Calculated properties

Crystal, Space group, Method, Result
SnTh, Pm-3m, r2SCAN, D_calc 9.974 g/cm3; nearest-neighbor distance averaged over all atoms 3.360 angstrom; lattice constant a 3.880 angstrom; average nearest-neighbor distance at the 8-coordinate Sn site 3.360 angstrom
SnHf3O8, Pm-3m, r2SCAN, D_calc 10.10 g/cm3; nearest-neighbor distance averaged over all atoms 2.185 angstrom; lattice constant a 5.048 angstrom; average nearest-neighbor distance at the 8-coordinate Sn site 2.190 angstrom
Sb2Ga2N3As, Cm, PBE, D_calc 5.160 g/cm3; nearest-neighbor distance averaged over all atoms 2.060 angstrom; lattice constant a 15.20 angstrom; b lattice parameter 3.387 angstrom; length of lattice vector c 6.298 angstrom; interaxial angle β in the conventional cell 97.04 °
B2AlSb3, Imm2, PBEsol, D_calc 5.373 g/cm3; nearest-neighbor distance averaged over all atoms 2.337 angstrom; lattice constant a 3.877 angstrom; b lattice parameter 11.77 angstrom; length of lattice vector c 5.609 angstrom; average nearest-neighbor distance at the 4-coordinate B site 2.306 angstrom